[r²SCAN+rVV10] monoclinic ordered Zr₀.₅Ti₀.₅S₃ (Pm, monoclinic): mass density = 3.48 g/cm3, ΔE vs. competing phases = 17 meV per atom, E_coh = 4.95 eV atom⁻¹
[r²SCAN+rVV10] orthorhombic Ag₄BaSe₃ (Cmcm, orthorhombic): net spin moment = 0.00 μ_B/atom
[DFT-r2SCAN] chalcopyrite SnMgSb₂: high-frequency dielectric constant ε∞ (r2SCAN) = 11.88
[DFT-r2SCAN] Th2C3 (I-43d): computed VBM–CBM gap = 0.00 eV [experiment: band gap 0 eV (a metal, no gap)]
[DFT-r2SCAN] Cu2MgIn2S5 (C2221), temperature: 300: largest principal value of the r2SCAN BTE lattice thermal conductivity tensor at 300 K = 6.30 W m-1 K-1, directionally averaged lattice thermal conductivity κl at 300 K for a monoisotopic composition (Peierls–Boltzmann equation, r2SCAN) = 5.88 W m-1 K-1, r2SCAN BTE 4ph share of heat-carrying phonon scattering at T = 300 K = 15.2 %, phonon mean-free-path at a normalised accumulated thermal conductivity of 0.5 at 300 K (Peierls–Boltzmann equation, r²SCAN) = 172.9 nm, phononic thermal conductivity κph parallel to the crystallographic a axis at 300 K from the BTE at the r2SCAN level = 5.27 W m-1 K-1, r2SCAN lattice thermal conductivity κL in the b direction at 300 K from the phonon Boltzmann equation = 5.99 W m-1 K-1
[DFT-r2SCAN] Mg2Pd3In3 (P63/mcm): G-modulus = 35 GPa, elastic modulus (E) = 93 GPa
[DFT-r2SCAN] rhombohedral WLu₆O₁₂ (R3̄, rhombohedral): TDDFT absorption depth at 30.4 nm = 6.4 nm, TDDFT absorption depth at 58.4 nm = 10.9 nm, R(30.4 nm) from TDDFT = 5.32 %, R(58.4 nm) from TDDFT = 4.6 %
[DFT-r2SCAN] monoclinic ZnCoLa₃ (P2₁/m, monoclinic), (102) face: vacuum work function = 2.64 eV
[DFT-r2SCAN] tetragonal ordered Zr₀.₈Ti₀.₂N (I4/m, tetragonal): mass density = 6.91 g/cm3, ΔE vs. competing phases = 49 meV per atom, E_coh = 7.04 eV atom⁻¹, total DOS at the Fermi energy = 0.37 per eV per atom
[strained cells' stresses (r²SCAN+rVV10)] LiGaSe2 (Pna21): longitudinal modulus used as AMSET input = 66 GPa
[r²SCAN+U] rhombohedral YCrB₂O₆ (R3̄, rhombohedral) (remark: without scattering by spins): lattice thermal conductivity along the a axis at 300 K from the Boltzmann transport equation with r2SCAN+U = 12.95 W m-1 K-1, b-axis κL at 300 K from the phonon BTE with r2SCAN+U = 12.95 W m-1 K-1, κL along c at 300 K (r2SCAN+U, phonon BTE) = 10.68 W m-1 K-1, maximum directional κL at 300 K from the r2SCAN+U phonon Boltzmann transport equation = 12.95 W m-1 K-1, average κL at 300 K without isotope scattering (r2SCAN+U, phonon BTE) = 12.30 W m-1 K-1
[DFT-r2SCAN] Pd4Au3 (C2/m): √⟨v_F²⟩ = 3.42 10⁵ m/s, plasma energy along the a direction = 4.61 eV, ωp,b = 5.00 eV, plasma frequency along the c axis = 4.52 eV
[full matrix elements in PBEsol, on HSE06's bands] chalcopyrite silver aluminum telluride, carriers: electrons: μn computed using full matrix elements = 1200 cm²/(V s)
[DD-r²SCANH with spin-orbit coupling] Sc3InO6 (Cmc21): offset of the lowest direct gap above the band gap computed with DD-r²SCANH = 0.16 eV
[DFT-r2SCAN] Ho3GaS6 (Cmc21): G-modulus = 34 GPa, elastic modulus (E) = 89 GPa
[DFT-HSE06] monoclinic La₃B₂N₃ (P2/m, monoclinic): computed VBM–CBM gap = 0.00 eV
[DFT-r2SCAN] Y4InN3 (P63/mmc): r2SCAN resistivity of a square wire of width 8 nm at 300 K, including any spin-orbit correction = 33.8 uOhm cm, Drude momentum relaxation time of electrons at 300 K in r2SCAN, with any spin-orbit coupling correction included = 12.7 fs, Ziman resistivity ρe-ph at T = 77 K (r²SCAN plus SOC correction, if any) = 5.34 uOhm cm, unscreened free-carrier plasma energy (r2SCAN meta-GGA, any SOC correction included) = 3.65 eV, relative temperature coefficient of the electron-phonon resistivity, d(ln ρ)/dT, at 300 K = 0.370 % per K, resistivity along the most resistive direction divided by that along the least resistive (r²SCAN, any spin-orbit correction included) = 22.38
[evGW0 from r²SCAN] Ga2CS (I-42d): minimum direct band gap (evGW0) = 2.83 eV
[DFT-HSE06] In3VO7 (Cmcm): hole Fermi surface complexity factor (HSE06) = 1.8, smallest eigenvalue of the HSE06 hole effective mass tensor = 1.15 m_e, largest eigenvalue of the HSE06 hole effective mass tensor = 2.32 m_e, minimum same-k energy spacing between the topmost valence band and the next near the valence band maximum in HSE06 = 0.00 eV, assured valence-band Fermi surface complexity factor Nv*K* from HSE06 = 1.8, assured DOS mass md* for holes from HSE06 = 2.31 m_e
[r²SCAN+rVV10] orthorhombic MgCrO₄ (magnesium chromate) (Cmcm, orthorhombic), (112) face, nonmagnetic calculation: γ_surf = 0.70 J m-2
[DFT-r2SCAN] tetragonal Pd₁₉Mn (P4/mmm, tetragonal): cell volume per atom = 14.9 Å³/atom
[G0W0 from r²SCAN] monoclinic HgAg₂GeTe₂Se₂ (C2, monoclinic), start: r²SCAN, carriers: holes: assured G0W0 hole DOS effective mass = 0.44 m_e, G₀W₀ valence-band complexity factor = 0.8, assured G₀W₀ valence-band complexity factor = 0.8
[DFT-r2SCAN] Mg2RhSi (P63/mmc): cell volume per atom = 16.6 Å³/atom
[r²SCAN, of the electrons alone, at long wavelengths] monoclinic ZnNa₂GeO₄ (Pc, monoclinic): n_max − n_min = 0.024, RI = 1.698
[r²SCAN+rVV10] orthorhombic SnCa₂Se₄ (Cmmm, orthorhombic): G-modulus = 26 GPa, elastic modulus (E) = 63 GPa
[r²SCAN+U] rhombohedral FeV₃P₆O₂₄ (R3, rhombohedral): G-modulus = 44 GPa, elastic modulus (E) = 107 GPa
[DFT-r2SCAN] orthorhombic Co₃Fe₂Si (Cmmm, orthorhombic), (110) face: γ_surf = 2.67 J m-2
[Boltzmann equation in r²SCAN, with Sc's mass set to 300] tetragonal Sn₂Sc₂Sr₂O (I4/mmm, tetragonal), temperature: 300, mass of: Sc, mass: 300.0: average frequency-normalised phonon broadening at 300 K from Boltzmann transport in r2SCAN with a modified mass for one element = 3.26 %, relative coherence contribution to the lattice thermal conductivity at 300 K (BTE, r2SCAN, one element's mass changed) = 3.75 %, four-phonon scattering fraction for heat-carrying modes at 300 K from the Boltzmann transport equation with r2SCAN and an altered atomic mass for one element = 14.3 %, phonon mean free path at 50% cumulative lattice thermal conductivity at 300 K (BTE, r2SCAN, one element's mass changed) = 12.2 nm
[DFT-r2SCAN] Ba3Sr3Sb2N2 (P63/mmc): G-modulus = 31 GPa, elastic modulus (E) = 74 GPa
[DD-RSH-CAM with spin-orbit coupling] tetragonal Hf₂Y₂O₅Se₂ (I4/mmm, tetragonal): computed VBM–CBM gap = 3.44 eV
[r²SCAN+rVV10] monoclinic HfW₂O₈ (hafnium tungstate) (C2/m, monoclinic): mass density = 7.17 g/cm3, ΔE vs. competing phases = 61 meV per atom, E_coh = 6.89 eV atom⁻¹
[r²SCAN0] cubic ordered Mg₀.₇₅Hg₀.₂₅Te (P4̄3m, cubic): computed VBM–CBM gap = 2.85 eV